Calculated properties

CaSn3F12 (space group P21); derived from HSE06, and from the study of self-trapping (r²SCAN, with the carrier's self-interaction removed), with any spin-orbit correction; calculated band gap, with any spin-orbit shift, less the depth of the self-trapped hole's level: 1.79 eV
Na$_2$Ba(O$_2$)(SO$_4$) (space group No. 36); derived from HSE06, and from the study of self-trapping (r²SCAN+rVV10, with the carrier's self-interaction removed), with any spin-orbit correction; calculated band gap, with any spin-orbit shift, less the depth of the self-trapped hole's level: 1.89 eV
K8Zn4Ge4O15(O2) (space group P21); derived from HSE06, and from the study of self-trapping (r²SCAN, with the carrier's self-interaction removed), with any spin-orbit correction; calculated band gap, with any spin-orbit shift, less the depth of the self-trapped hole's level: 1.63 eV
CsRbC$_2$O$_4$ (space group No. 26); derived from HSE06, and from the study of self-trapping (r²SCAN+rVV10, with the carrier's self-interaction removed), with any spin-orbit correction; calculated band gap, with any spin-orbit shift, less the depth of the self-trapped hole's level: 1.62 eV
KAlOS (space group No. 64); derived from HSE06, and from the study of self-trapping (r²SCAN, with the carrier's self-interaction removed), with any spin-orbit correction; calculated band gap, with any spin-orbit shift, less the depth of the self-trapped hole's level: 3.31 eV
AgB$_3$O$_5$ (space group No. 33); derived from HSE06, and from the study of self-trapping (r²SCAN, with the carrier's self-interaction removed), with any spin-orbit correction; calculated band gap, with any spin-orbit shift, less the depth of the self-trapped hole's level: 3.09 eV
Rb$_6$Al$_3$H$_4$F$_{11}$ (space group No. 47); derived from HSE06, and from the study of self-trapping (r²SCAN, with the carrier's self-interaction removed), with any spin-orbit correction; calculated band gap, with any spin-orbit shift, less the depth of the self-trapped hole's level: 1.64 eV
Mg2S2Cl3 (space group C2); derived from HSE06, and from the study of self-trapping (r²SCAN, with the carrier's self-interaction removed), with any spin-orbit correction; calculated band gap, with any spin-orbit shift, less the depth of the self-trapped hole's level: 1.47 eV
SrCaBiTaO6 (space group P21); derived from HSE06, and from the study of self-trapping (r²SCAN, with the carrier's self-interaction removed), with any spin-orbit correction; calculated band gap, with any spin-orbit shift, less the depth of the self-trapped hole's level: 1.98 eV
K2ZnH4 (space group Pnma); derived from HSE06, and from the study of self-trapping (r²SCAN, with the carrier's self-interaction removed), with any spin-orbit correction; calculated band gap, with any spin-orbit shift, less the depth of the self-trapped hole's level: 3.15 eV
Hf$_{10}$Ge$_9$TeO$_{40}$ (space group No. 5); derived from HSE06, and from the study of self-trapping (r²SCAN, with the carrier's self-interaction removed), with any spin-orbit correction; calculated band gap, with any spin-orbit shift, less the depth of the self-trapped hole's level: 1.85 eV
K19BaO(CN2)8F3 (space group Cm); derived from HSE06, and from the study of self-trapping (r²SCAN+rVV10, with the carrier's self-interaction removed), with any spin-orbit correction; calculated band gap, with any spin-orbit shift, less the depth of the self-trapped hole's level: 2.85 eV
NaSnOF$_3$ (space group No. 62); derived from HSE06, and from the study of self-trapping (r²SCAN, with the carrier's self-interaction removed), with any spin-orbit correction; calculated band gap, with any spin-orbit shift, less the depth of the self-trapped hole's level: 1.44 eV
Sr5H2Si2O8 (space group P21/c); derived from HSE06, and from the study of self-trapping (r²SCAN, with the carrier's self-interaction removed), with any spin-orbit correction; calculated band gap, with any spin-orbit shift, less the depth of the self-trapped hole's level: 1.09 eV
Ge5NbOF15 (space group P1); derived from HSE06, and from the study of self-trapping (r²SCAN+rVV10, with the carrier's self-interaction removed), with any spin-orbit correction; calculated band gap, with any spin-orbit shift, less the depth of the self-trapped hole's level: 1.38 eV
Dy10TiSi9O34 (space group Cm); derived from HSE06, and from the study of self-trapping (r²SCAN, with the carrier's self-interaction removed), with any spin-orbit correction (remark: 4f levels left out); calculated band gap, with any spin-orbit shift, less the depth of the self-trapped hole's level: 1.32 eV